Compound & Symmetry & System & Theory & Surface energy [J/m2] \\
\hline
NbSi4Ti & Amm2 & (010) surface plane, 5.3-Å-thick slab & DFT (PBEsol) & 2.19 \\
PbFCl & P63/mmc & (11-20) surface, 8.5 Å film & r2SCAN meta-GGA & 0.30 \\